Simulation summary

Pd<sub>3</sub>Te<sub>2</sub> in Cmcm, #63
functional: rev-vdW-DF2
average volume per atom: 19.8 Å3/atom

Zr<sub>4</sub>In<sub>2</sub>N in I4<sub>1</sub>/amd, #141, (116) surface, slab: large
functional: RPBE
DFT (RPBE) adsorption energy for H*: -1.18 eV

Zr<sub>2</sub>NbSi<sub>2</sub> in P4/mbm, #127
functional: r²SCAN
volumetric mass density: 6.20 g/cm^3
energy relative to competing phases: -12 meV per atom
cohesive energy: 6.34 eV per atom
density of states at the Fermi level: 0.36 per eV per atom

PbHg2I6 in C2/c
functional: r2SCAN+rVV10
average volume per atom: 41.4 Å3/atom

orthorhombic Bi<sub>2</sub>Se<sub>3</sub> in Pnma, #62, substitutional tin on the bismuth site (Sn<sub>Bi</sub>)
functional: r2SCAN+rVV10, against HSE06's band edges
donor transition level below the conduction band minimum: 0.85 eV
acceptor energy level E<sub>A</sub> measured from the top of the valence band: 0.68 eV
trap depth of the deepest defect level, relative to the nearest band edge: 0.68 eV
peak emission energy E<sub>em</sub> of the defect: 0.52 eV

CuNb<sub>2</sub>Te<sub>4</sub> in Pm, #6, (001) surface
functional: r2SCAN+rVV10
surface energy per unit area: 0.47 J/m2

LiPdAl<sub>2</sub> in Fm-3m, #225, (331) surface
functional: GGA-PBEsol
surface energy per unit area: 1.30 J/m2

double perovskite Ca<sub>3</sub>TeO<sub>6</sub>
functional: DD-RSH-CAM with spin-orbit coupling
theoretical energy band gap: 7.28 eV

Sc<sub>3</sub>Fe<sub>8</sub>Al in R3m, #160
functional: r²SCAN
remark: the magnetic order is undecided
magnetic moment: 0.00 Bohr magnetons per atom

LaAg<sub>2</sub>Bi<sub>2</sub> in Cmcm, #63
functional: r2SCAN+rVV10
modulus of elasticity in shear: 30 GPa
Young's modulus (Y): 78 GPa

Ca<sub>7</sub>Ni<sub>12</sub>MoO<sub>32</sub> in P1, #1
functional: r2SCAN+U
remark: the magnetic order is undecided
magnetic moment: 0.08 Bohr magnetons per atom

Ta<sub>2</sub>V<sub>3</sub>Os in R-3m, #166, (10-17) surface
functional: r²SCAN
WF: 3.97 eV